We ran HSE06 at r2SCAN's lattice on N on Si's site next to interstitial Ni in diamond cubic Si (space group Fd-3m) (charge +1, Cs symmetry) (remark: the structure may be metastable in r2SCAN; further local modes may be missing) and found that its N–Si separation averaged over 3 neighbours of the defect's nitrogen atom (64-site supercell, single-k-point sampling) is 1.920 angstrom.